Simulation summary

crystal	space group	theory	remark	lowest Γ-point phonon frequency excluding acoustic modes (imaginary reported as negative) [cm-1]
In3Al2P4As	C2	PET-OMAD-S (machine-learned potential)	-	73.79
ordered Ta0.5Nb0.5Co	P21/m	MACE-MPA-0 (machine-learned potential)	-	47.11
Zr5Fe4Co	P4/mmm	PBEsol	-	49.66
MoCo3Si5	P3m1	MACE-MPA-0 (machine-learned potential)	-	88.15
MgSc4PtCu2	R-3m	PET-OMat-S (machine-learned potential)	-	43.25
SrLa4	I4/mmm	PBEsol	-	40.55
Ca2ZrO4	Pbam	MACE-MPA-0 (machine-learned potential)	-	88.20
CaY2As2	P4/mbm	PBEsol	-	90.01
Ta2RuAl3	P63/mmc	PBEsol	-	87.20
CaRuO3 (calcium ruthenium trioxide)	R-3c	r2SCAN	doubtful	42.48
BaPd8P2	C2/m	PBEsol	-	70.24
Ti5InBi2	I4/mcm	PBEsol	-	38.07
Pd5AuAl6	P2/m	PBEsol	-	45.30
Ag2SnSe3	Cmc21	PET-OMat-S (machine-learned potential)	-	25.12
Ti4MoCo3	P4/mmm	EAM (force field)	-	92.32
MoMnIrSi	F-43m	PBEsol	-	199.8
ordered HfS0.5Se1.5	Pmn21	rVV10	-	16.66
Mg2PdAu8	C2/m	EAM (force field)	-	49.93
MoRh5Ga4	P4/mmm	PBEsol	-	58.30
Ag2Cu7Al3	Imm2	EAM (force field)	-	56.64
CaMgSi2P4	I-4	PET-OMat-S (machine-learned potential)	-	93.44
Pt4Cu3Al	C2/m	EAM (force field)	doubtful: it relaxed to a cell whose proportions differ from the given one's by over 8%	75.71
InGeBr3	R-3	MACE-MPA-0 (machine-learned potential)	doubtful: it relaxed to a cell whose proportions differ from the given one's by over 8%	13.44
Pt5Zn4Ga	P4/mmm	PBEsol	-	36.97